DFT results

When Al$_{8}$GaInSb$_{10}$ (space group Cm) is calculated with HSE06@PBE, the theoretical min. direct gap is 1.358 eV.
We ran DFT (PBEsol) on Al$_{8}$CuRuMo$_{2}$ (space group Pmm2) (+1% biaxial strain in the (001) plane) and found that its near-Fermi-level density of states (DOS, window half-width ≈ 0.4 eV) is 0.476 states/eV per atom, its elastic strain energy is 3.140 meV/atom and its average in-plane stress (tensile positive) is 2.910 GPa.
When oldhamite (CaS) (+2% uniaxial strain along [001], other dimensions held) is calculated with GLLB-SC, the theoretical electronic band gap is 4.83 eV. As measured, unstrained CaS (Fm-3m) has a band gap of 4.4 eV (indirect).
We ran HSE06@PBE on AlGa$_{5}$P$_{6}$ (space group P3m1) (+1% uniaxial strain along [1-100], other dimensions held) and found that its theoretical min. direct gap is 2.032 eV.
We ran DFT (PBE) on ZnSiO$_{3}$ (space group R32) (+1% biaxial strain in the (0001) plane) and found that its effective mass of electrons is 0.30 mₑ.
When NbAlO$_{4}$ (space group Imm2) is calculated with SevenNet-0 (machine-learned potential), the softest optical mode frequency at q = 0 (negative if unstable) is 82.04 cm-1.
When SnZnO$_{3}$ (space group R32) (-1.2% biaxial strain in the (0001) plane) is calculated with SevenNet-l3i5 (machine-learned potential), the atomic volume is 11.8 A^3/atom.
We ran rVV10 on ScBN2 (space group P-6m2) and found that its atomic volume is 11.4 A^3/atom.